DFT results

Formula  Symmetry  System  Method  Result
La$_{2}$Sb  I4/mmm, no. 139  wavelength: 520, thickness: 10  r2SCAN+rVV10  b* component in CIE L*a*b* color space 4; chroma 4; α$_{sol}$ (flat surface) 51 %; visible light transmittance of a film 10 nm thick 36 %; hyperbolic window width ΔE 0.00 eV; polarization-dependent reflectance difference (520 nm) 8 points
Ba$_{7}$In$_{3}$O$_{2}$  I4/mmm, no. 139  wavelength: 555, thickness: 200  r2SCAN+rVV10  b* component in CIE L*a*b* color space 3; chroma 5; α$_{sol}$ (flat surface) 56 %; visible light transmittance of a film 200 nm thick 0.00 %; hyperbolic window width ΔE 0.00 eV; polarization-dependent reflectance difference (555 nm) 3 points
Ti3Si  P42/n  wavelength: 555, thickness: 10  PBEsol  b* component in CIE L*a*b* color space 3; chroma 3; α$_{sol}$ (flat surface) 43 %; visible light transmittance of a film 10 nm thick 24.3 %; hyperbolic window width ΔE 0.00 eV; polarization-dependent reflectance difference (555 nm) 1 points
Y$_{2}$Mn$_{5}$Co$_{12}$  R3m, no. 160  wavelength: 633, thickness: 10  r2SCAN  b* component in CIE L*a*b* color space 0.0; chroma 1; α$_{sol}$ (flat surface) 39 %; visible light transmittance of a film 10 nm thick 20 %; hyperbolic window width ΔE 0.00 eV; polarization-dependent reflectance difference (633 nm) 1 points
HfNbC2  R-3m  wavelength: 633, thickness: 10  r2SCAN  b* component in CIE L*a*b* color space -11; chroma 12; α$_{sol}$ (flat surface) 48 %; visible light transmittance of a film 10 nm thick 51 %; hyperbolic window width ΔE 0.00 eV; polarization-dependent reflectance difference (633 nm) 2 points
α-Co$_{3}$Sn$_{2}$  -  wavelength: 555, thickness: 200  PBEsol  b* component in CIE L*a*b* color space 5; chroma 5; α$_{sol}$ (flat surface) 45 %; visible light transmittance of a film 200 nm thick 0.00 %; hyperbolic window width ΔE 0.00 eV; polarization-dependent reflectance difference (555 nm) 7 points
Zr$_{5}$Ga$_{4}$  P6$_{3}$/mcm, no. 193  wavelength: 1550, thickness: 10  PBEsol  b* component in CIE L*a*b* color space 4; chroma 5; α$_{sol}$ (flat surface) 44 %; visible light transmittance of a film 10 nm thick 27 %; hyperbolic window width ΔE 0.00 eV; polarization-dependent reflectance difference (1550 nm) 18 points
PaC  Fm-3m  wavelength: 555, thickness: 200  PBEsol  b* component in CIE L*a*b* color space -1; chroma 1; α$_{sol}$ (flat surface) 45 %; visible light transmittance of a film 200 nm thick 0.00 %; hyperbolic window width ΔE 0.00 eV; polarization-dependent reflectance difference (555 nm) 0 points
Sc$_{7}$Ga$_{2}$Te$_{2}$  C2/m, no. 12  wavelength: 633, thickness: 10  r2SCAN+rVV10  b* component in CIE L*a*b* color space 6; chroma 6; α$_{sol}$ (flat surface) 53 %; visible light transmittance of a film 10 nm thick 35 %; hyperbolic window width ΔE 0.00 eV; polarization-dependent reflectance difference (633 nm) 9 points
Ba$_{6}$Bi$_{3}$O  Cmc2$_{1}$, no. 36  wavelength: 633, thickness: 10  PBEsol  b* component in CIE L*a*b* color space 2; chroma 2; α$_{sol}$ (flat surface) 67 %; visible light transmittance of a film 10 nm thick 39 %; hyperbolic window width ΔE 0.00 eV; polarization-dependent reflectance difference (633 nm) 5 points
FeSn$_{2}$  P6$_{2}$22, no. 180  wavelength: 555, thickness: 200  r2SCAN  b* component in CIE L*a*b* color space 3; chroma 3; α$_{sol}$ (flat surface) 36 %; visible light transmittance of a film 200 nm thick 0.00 %; hyperbolic window width ΔE 0.00 eV; polarization-dependent reflectance difference (555 nm) 6 points
Fe$_{3}$GaGe$_{2}$  P6/mmm, no. 191  wavelength: 413, thickness: 10  r2SCAN  b* component in CIE L*a*b* color space 4; chroma 4; α$_{sol}$ (flat surface) 47 %; visible light transmittance of a film 10 nm thick 21 %; hyperbolic window width ΔE 0.00 eV; polarization-dependent reflectance difference (413 nm) 8 points
Y$_{2}$AgAl$_{3}$  Cm, no. 8  wavelength: 633, thickness: 10  PBEsol  b* component in CIE L*a*b* color space -2; chroma 2; α$_{sol}$ (flat surface) 44 %; visible light transmittance of a film 10 nm thick 27 %; hyperbolic window width ΔE 0.00 eV; polarization-dependent reflectance difference (633 nm) 10 points
FeB-type HfSi  -  wavelength: 633, thickness: 10  r2SCAN  b* component in CIE L*a*b* color space 6; chroma 6; α$_{sol}$ (flat surface) 45 %; visible light transmittance of a film 10 nm thick 26 %; hyperbolic window width ΔE 0.00 eV; polarization-dependent reflectance difference (633 nm) 0 points
MgTi$_{4}$O$_{8}$  F$\bar{4}$3m, no. 216  wavelength: 633, thickness: 10  PBEsol  b* component in CIE L*a*b* color space -17; chroma 18; α$_{sol}$ (flat surface) 77 %; visible light transmittance of a film 10 nm thick 97 %; hyperbolic window width ΔE 0.00 eV; polarization-dependent reflectance difference (633 nm) 0 points
Ca$_{2}$Pd$_{3}$Ge  R$\bar{3}$m, no. 166  wavelength: 1240, thickness: 10  r2SCAN  b* component in CIE L*a*b* color space 10; chroma 10; α$_{sol}$ (flat surface) 37 %; visible light transmittance of a film 10 nm thick 35 %; hyperbolic window width ΔE 0.00 eV; polarization-dependent reflectance difference (1240 nm) 8 points
TbScTe  P4/nmm  wavelength: 633, thickness: 10  PBEsol  b* component in CIE L*a*b* color space 11; chroma 11; α$_{sol}$ (flat surface) 48 %; visible light transmittance of a film 10 nm thick 32 %; hyperbolic window width ΔE 0.00 eV; polarization-dependent reflectance difference (633 nm) 12 points
CrIrO4  Cmmm  wavelength: 633, thickness: 10  r2SCAN  b* component in CIE L*a*b* color space -16; chroma 18; α$_{sol}$ (flat surface) 68 %; visible light transmittance of a film 10 nm thick 76 %; hyperbolic window width ΔE 0.00 eV; polarization-dependent reflectance difference (633 nm) 10 points